First-principles data

Compound; Case; Theory; Remark; ¹⁷O quadrupolar coupling constant C_Q [MHz]; Quadrupole asymmetry parameter η
amorphous InGaZnO4 of low density (5.53 g/cm³); "O atom (of a hydroxyl; neighbours Zn at 1.99 Å (which has 4 O), Ga at 2.07 Å (5 O), In at 2.22 Å (3 O); H at 0.970 Å; 0.97 Å from the defect) at interstitial H (charge -1; as a hydroxyl; nearest metals Zn at 2.5 Å, Ga at 2.6 Å, In at 2.7 Å, Zn at 2.8 Å and Ga at 3.0 Å)"; LAK on r2SCAN geometries; "such values missed their lab check; a learned potential made the glass; the structure isn't a minimum in HSE06; metals trap two of the electrons, and in HSE06 such forms are almost never as stable as charge +1; includes a lasting rearrangement of the glass"; -6.75; 0.24